DFT results

Calculations on the (101) surface of Ti3GaN [P4/mbm] (13.5 Å film) with hybrid DFT (HSE06) yield a work function of 3.2 eV.
With WC, we obtain for the (110) surface plane of Mg3PtAu2 [P4/mmm] (6.7 Å thick) a work function of 3.9 eV.
With HSE03, we obtain for the (0001) surface plane of Mg3YSc3 [P6_3/m] (7.8 Å thick) a work function of 3.7 eV.
Calculations on the (110) surface plane of Al4Si [I4/m] (13.2 Å thick) with DFT (r2SCAN) yield a work function of 4.2 eV.
Calculations on the (11-20) surface of Ti2TaNbC3 [R3m] (6.2 Å film) with DFT (r2SCAN) yield a work function of 3.5 eV.
Calculations on the (010) surface plane of PdGa3Sn [P2_1/m] (5.8 Å thick) with hybrid DFT (HSE06) yield a work function of 4.4 eV.
Calculations on the (110) surface of YAgCuIn [F-43m] (7.1 Å film) with WC yield a work function of 3.5 eV.
With r2SCAN+rVV10, we obtain for the (110) surface of MgHfNiZn [F-43m] (4.4 Å film) a work function of 4.1 eV.
With DFT-LDA, we obtain for the (110) surface of MgYNiCu [F-43m] (11.4 Å film) a work function of 2.9 eV.
With DFT (r2SCAN), we obtain for the (11-20) surface plane of MoAlN2 [P3m1] (4.5 Å thick) a work function of 3.4 eV.
Calculations on a neutral S vacancy defect (Va_S) (next to 2 Mo and 1 V) in a sheet of VMoNbS6 (supercell of 27 atoms) with r2SCAN+rVV10 yield a work function of 5.9 eV.
Calculations on the (110) surface plane of Mg5LaAg4 [P4/mmm] (9.3 Å thick) with HISS yield a work function of 3.7 eV.
With hybrid DFT (HSE06), we obtain for the (10-10) surface plane of Ni2InGa2 [P-3m1] (11.0 Å thick) a work function of 4.7 eV.
Calculations on a film with its surfaces parallel to the (100) planes of NbPt6Ni2 (slab thickness of about 11 Å, indexed in the ordered cell, Pt atoms nearest the surface replaced with Ir) with hybrid DFT (HSE06) yield a work function of 5.1 eV.
With DFT (r2SCAN), we obtain for the (10-10) surface plane of MgPd3Cu2 [P-3m1] (3.7 Å thick) (remark: doubtful: the k-mesh, or the interpolation on it, may be too coarse) a work function of 4.7 eV.
With optPBE-vdW, we obtain for a film with its surfaces parallel to the (001) planes of Pd8Al (approximately 8 Å thick, with Si on the outermost Al sites) a work function of 5.2 eV.
Calculations on the (10-11) surface of Ru4Ir [R-3m] (9.2 Å film) with hybrid DFT (HSE06) yield a work function of 4.5 eV.
Calculations on a 2D form of PtTeSe4 [C2/m] (3 layers thick) with rVV10 yield a work function of 5.2 eV.
Calculations on the (110) surface plane of YScAuAg [P4mm] (4.9 Å thick) with r2SCAN+SOC yield a work function of 3.4 eV.
Calculations on the (110) surface plane of Y3PdCu2 [P4/mmm] (9.7 Å thick) with HISS yield a work function of 3.2 eV.
With hybrid DFT (HSE06), we obtain for the (101) surface plane of HfCoGe2 [P4/nmm] (10.4 Å thick) a work function of 4.8 eV.
Calculations on the (11-20) surface plane of Au3AgZn4 [R-3m] (6.6 Å thick) with hybrid DFT (HSE06) yield a work function of 4.6 eV.
Calculations on the (110) surface plane of TiPtCuAl [F-43m] (10.8 Å thick) with DFT-LDA yield a work function of 4.6 eV.
With SCAN, we obtain for the (010) surface plane of SnSi8C [Cm] (7.4 Å thick) a work function of 5.0 eV.
Calculations on the (10-10) surface plane of ordered Ba0.5Sr0.5 [P-3m1] (11.0 Å thick) with hybrid DFT (HSE06) yield a work function of 2.4 eV.
With v2-sregTM, we obtain for the (110) surface of Rb2NbF2Br4 [C2/m] (5.9 Å film) (remark: doubtful: a missing or small moment may come from starting with too little spin, or none) a work function of 4.2 eV.
Calculations on the (100) surface plane of Hf6MoAl [I4/mmm] (11.3 Å thick) with DFT-LDA yield a work function of 3.8 eV.
Calculations on the (10-10) surface plane of Hf3Pd2In3 [P-62m] (19.3 Å thick) with TASK yield a work function of 3.8 eV.
With DFT (PBEsol), we obtain for a (100) film of Mg6AuGa (about 7 Å thick ({110} on the underlying tetragonal axes), with Cd for the outermost Mg) a work function of 4.2 eV.
With HISS, we obtain for the (11-20) surface of Sc2Pd3Sn2 [R3m] (6.8 Å film) a work function of 4.1 eV.
Calculations on the (100) surface plane of Ti2VSi2 [P4/mbm] (9.6 Å thick) with DFT (PBEsol) yield a work function of 4.1 eV.
Calculations on the (110) surface plane of WPt5Zn4 [P4/mmm] (5.9 Å thick) with hybrid DFT (HSE06) yield a work function of 4.8 eV.